First-principles data

- LiAgHgSiSe3Te (P1): DFT (PBEsol) lowest optical phonon at the zone centre (negative if imaginary) 23.81 cm⁻¹
- NbCo2Pt (Fm-3m): HSE03 lowest optical phonon at the zone centre (negative if imaginary) 148.7 cm⁻¹
- MgCu2Zn (Fm-3m, No. 225): PET-OMAD-S (machine-learned potential) lowest optical phonon at the zone centre (negative if imaginary) 114.0 cm⁻¹
- HgZn4Se2Te3 (R3m, No. 160), uniaxial [11-20] strain of +2.4%: Stillinger-Weber (force field) lowest optical phonon at the zone centre (negative if imaginary) 28.61 cm⁻¹
- B2PAs (P-4m2, No. 115), P = 8 GPa: DFT (PBEsol) lowest optical phonon at the zone centre (negative if imaginary) 243.1 cm⁻¹, mean lattice thermal conductivity at 300 K 501.6 W/(m K), lattice thermal conductivity across the c axis at 300 K 542.1 W/(m K), lattice thermal conductivity along the c axis at 300 K 420.6 W/(m K), mean lattice thermal conductivity at 300 K with a single isotope of each element 550.8 W/(m K)
- MgSc2Hf (P4/mmm, No. 123): DFT (PBEsol) lowest optical phonon at the zone centre (negative if imaginary) 131.3 cm⁻¹
- NaAlS2 (C2, No. 5): DFT (PBEsol) lowest optical phonon at the zone centre (negative if imaginary) 66.78 cm⁻¹, mean electronic relative permittivity 2.688, long-wavelength refractive index (mean over directions) 1.639
- zinc blende ZnS (F-43m, No. 216), uniaxial [110] strain of +3%: DFT (PBEsol) lowest optical phonon at the zone centre (negative if imaginary) 270.0 cm⁻¹, mean lattice thermal conductivity at 300 K 35.51 W/(m K) [lab value: ZnS (cubic, F-43m): thermal conductivity 27 W/(m K) (single crystal, undoped)]
- ZrNiCuAl (F-43m, No. 216), (001) biaxial strain, ε = +0.75%: EAM (force field) lowest optical phonon at the zone centre (negative if imaginary) 160.6 cm⁻¹
- Ga5N2PSbAs (Cm, No. 8): r2SCAN meta-GGA lowest optical phonon at the zone centre (negative if imaginary) 57.64 cm⁻¹
- BaSb2Al2O7 (R32, No. 155), uniaxial [11-20] strain of +2.4%: DFT (PBEsol) lowest optical phonon at the zone centre (negative if imaginary) 42.02 cm⁻¹, mean electronic relative permittivity 3.513, long-wavelength refractive index (mean over directions) 1.874
- Hf2NbBi (P4/mmm, No. 123), constrained to the Hf2NbSb lattice: r2SCAN meta-GGA lowest optical phonon at the zone centre (negative if imaginary) 101.9 cm⁻¹